PBE run on VN (P63/mmc), (11-20) surface, 5.5 Å film finished: near-Fermi-level density of states (DOS, window half-width ≈ 0.2 eV) = 0.621 states/eV per atom
PBEsol run on NaTl (Fd-3m), (001) surface, 17.3 Å film (remark: doubtful) finished: near-Fermi-level density of states (DOS, window half-width ≈ 0.2 eV) = 0.549 states/eV per atom
WC run on Ni2MnFe (110) (P4/mmm), t_film = 7.4 Å finished: near-Fermi-level density of states (DOS, window half-width ≈ 0.2 eV) = 0.909 states/eV per atom, spin polarization near EF = -45.80 %, maximum site-projected spin moment = 3.851 μ_B
LDA run on C38-type manganese aluminum germanide (100), t_film = 5.8 Å finished: near-Fermi-level density of states (DOS, window half-width ≈ 0.2 eV) = 0.849 states/eV per atom, spin polarization near EF = -28.50 %, maximum site-projected spin moment = 2.929 μ_B
PBE run on PtCuAl4 (101) (P4/mmm), t_film = 13.4 Å finished: near-Fermi-level density of states (DOS, window half-width ≈ 0.2 eV) = 0.397 states/eV per atom
PBEsol run on Cu3Ti-type Cu3Sn finished: near-Fermi-level density of states (DOS, window half-width ≈ 0.2 eV) = 0.264 states/eV per atom
PBE run on TaVH (010) (Cm), t_film = 4.8 Å finished: near-Fermi-level density of states (DOS, window half-width ≈ 0.2 eV) = 1.002 states/eV per atom
LDA run on BeFeCoSi (F-43m) finished: near-Fermi-level density of states (DOS, window half-width ≈ 0.2 eV) = 0.575 states/eV per atom, ⟨vF⟩ = 3.651 10⁵ m/s